DFT results

PBE0-D3(BJ) run on gas-phase reaction SbMe2(OEt) → SbMe2 + OEt finished: r(Sb-O), leaving ligand, reactant geometry = 1.980 Å, summed Wiberg-Mayer bond order to the departing ligand = 0.73, relaxed force constant of the breaking bond = 291 N/m, total Bader charge of the departing ligand in the reactant complex = -0.64 e, electronic dissociation energy with fragments kept at their geometries in the reactant = 295 kJ/mol
PBE0-D3(BJ) run on the gas-phase reaction SbMe2(OSiMe3) → SbMe2 + OSiMe3 finished: r(Sb-O), leaving ligand, reactant geometry = 1.969 Å, summed Wiberg-Mayer bond order to the departing ligand = 0.72, relaxed force constant of the breaking bond = 298 N/m, total Bader charge of the departing ligand in the reactant complex = -0.66 e, electronic dissociation energy with fragments kept at their geometries in the reactant = 362 kJ/mol